Computed values

compound & symmetry & system & functional & nearest-neighbour distance d_NN of Mo (neighbour: Se), charge -1 [Å] & Δr(Mo) from the lattice site, q = -1 [Å] \\
\hline
ordered Mg₀.₂₅Zn₀.₇₅Se & No. 215 & Zn-site Mo (Mo_Zn), an ordered alloy & hybrid DFT (HSE06) & 2.62 & 0.03 \\